Calculated properties

CsRbGa2As2O7 (space group Imm2, No. 44) by r²SCAN → number of electrons in occupied 5p states per Cs atom 5.9, VBM-referenced center of mass of the occupied Cs 5p partial DOS -7.02 eV, number of electrons in occupied 4p states per Rb atom 6.0, VBM-referenced center of mass of the occupied Rb 4p partial DOS -9.73 eV, number of electrons in occupied 4s states per Ga atom 0.5, VBM-referenced center of mass of the occupied Ga 4s partial DOS -6.19 eV
NaPu2Cl8 (space group C2/m, No. 12) by r²SCAN+rVV10 → magnitude of the spin contribution to the plutonium magnetic moment in the presence of SOC 4.05 μB
V2OF5 (space group P1) by r²SCAN+U → valence band edge splitting ΔEv between spin channels 2.79 eV, opposite-spin conduction band edge above the CBM 1.08 eV
MgCrIn5 (space group P4/mmm, No. 123) by r²SCAN → main component Vzz of the EFG tensor at Mg -0.30 ×10²¹ V/m², η of the EFG at Mg 0.00, magnitude of the Mg quadrupole coupling constant 1.46 MHz, highest pure quadrupole resonance frequency of magnesium 0.439 MHz, main component Vzz of the EFG tensor at Cr -0.10 ×10²¹ V/m², η of the EFG at Cr 0.00
Mg2Rh3Sb (space group P-3m1, No. 164) by r²SCAN → main component Vzz of the EFG tensor at Mg 0.06 ×10²¹ V/m², η of the EFG at Mg 0.00, magnitude of the Mg quadrupole coupling constant 0.301 MHz, highest pure quadrupole resonance frequency of magnesium 0.090 MHz, main component Vzz of the EFG tensor at Sb -0.62 ×10²¹ V/m², η of the EFG at Sb 0.00
Cu6AlSi (space group P4/mmm, No. 123) by r²SCAN → energy width ΔE of the hyperbolic window 0.00 eV, avg. Im ε_inter for λ from 800 to 2500 nm 22
MnV5Cl12 (space group C2/m, No. 12) by r²SCAN+U+rVV10 → net magnetic moment μ 0.00 μB per atom
BaPdO3 (space group P6_3cm, No. 185) by r²SCAN → bulk/shear modulus ratio 2.01, longitudinal sound velocity vL 4.45 km s⁻¹, transverse speed of sound 2.43 km s⁻¹, average speed of sound 2.72 km s⁻¹, Debye temperature 327 K, minimum lattice thermal conductivity κ_min 0.85 W/(m K)